Formula	Case	Functional	Remark	Reaction threshold energy from thermochemistry at 0 K [eV]
gas-phase dissociative ionization e⁻ + Hf(OiPr)2 → Hf(OiPr) + OiPr⁺ (rearranged) + 2 e⁻	-	ωB97M-V//ωB97X-D3(BJ)	not checked against measurements	10.78
gas-phase ion-pair formation e⁻ + Rh(hfac)(cod) → Rh(hfac)⁻ + cod⁺ + e⁻	cod: 1,5-cyclooctadiene, hfac: hexafluoroacetylacetonato	r2SCAN-D4//ωB97X-D3(BJ)	not checked against measurements; the double hybrid and the other functionals disagree	10.48
gas-phase EI fragmentation pathway InHBr₂ + e⁻ → InHBr + Br⁺ + 2e⁻	-	ωB97M-V//ωB97X-D3(BJ)	not checked against measurements	15.07
production of OH⁻ plus Os(OH)₃ by dissociative attachment of a free electron to vapor-phase Os(OH)₄	-	r2SCAN-D4//ωB97X-D3(BJ)	not checked against measurements; a ground state's spin is unsure	1.69
gas-phase dissociative ionization e⁻ + SbEtCl2 → SbEtCl⁺ + Cl + 2 e⁻	-	B2GP-PLYP-D3(BJ)//ωB97X-D3(BJ)	not checked against measurements	11.25
dissociative electron ionisation of an isolated RhClBr₂ molecule into RhBr₂⁺, atomic chlorine and 2 outgoing electrons	-	B2GP-PLYP-D3(BJ)//ωB97X-D3(BJ)	not checked against measurements; a ground state's spin is unsure; spin-contaminated	12.00
gas-phase ion-pair formation e⁻ + SiCl3(OMe) → SiCl2(OMe)⁺ + Cl⁻ + e⁻	-	B2GP-PLYP-D3(BJ)//ωB97X-D3(BJ)	not checked against measurements	8.44
gas-phase negative ion formation via e⁻ + ZrCl(OH)₂ → Zr(OH)₂ + Cl⁻	-	PBE0-D3(BJ)//ωB97X-D3(BJ)	not checked against measurements; a ground state's spin is unsure	1.88
gas-phase ion-pair formation e⁻ + SiBr(NMe2) → SiBr⁺ + NMe2⁻ + e⁻	-	PBE0-D3(BJ)//ωB97X-D3(BJ)	not checked against measurements	10.84
gas-phase dissociative electron attachment e⁻ + AlCpH2 → AlH2⁻ + Cp	-	PBE0-D3(BJ)//ωB97X-D3(BJ)	not checked against measurements	2.34
gas-phase ion-pair formation e⁻ + MeCp → C6H6⁺ (SMILES CC1=CC=C[C]1) + H⁻ + e⁻	parent molecule: methylcyclopentadienyl radical	B2GP-PLYP-D3(BJ)//ωB97X-D3(BJ)	not checked against measurements; a ground state's spin is unsure	12.32
gas-phase ion-pair formation e⁻ + BCl3(py) → BCl3⁻ + pyridine⁺ + e⁻	py: pyridine	B2GP-PLYP-D3(BJ)//ωB97X-D3(BJ)	not checked against measurements	9.81
the gas-phase dissociative ionization e⁻ + InH(NMe2)2 → In(NMe2)2⁺ + H + 2 e⁻	-	r2SCAN-D4//ωB97X-D3(BJ)	not checked against measurements; a ground state's spin is unsure	9.26
the gas-phase ion-pair formation e⁻ + IrH(CO) → IrH⁻ + CO⁺ + e⁻	-	r2SCAN-D4//ωB97X-D3(BJ)	not checked against measurements	15.35
gas-phase dissociative electron attachment e⁻ + NsBu2 → CH3CHNCH(CH3)CH2CH3 + C2H5⁻	parent molecule: di-sec-butylaminyl radical	B2GP-PLYP-D3(BJ)//ωB97X-D3(BJ)	not checked against measurements	1.00
gas-phase ion-pair formation e⁻ + InH2(NEtMe) → InH(NEtMe)⁺ + H⁻ + e⁻	-	r2SCAN-D4//ωB97X-D3(BJ)	not checked against measurements	8.52